Computed values

When chromium(II,III) fluoride (Cr2F5) (#12) is calculated with GGA-PBE, the heat of formation is -2.5 eV atom⁻¹.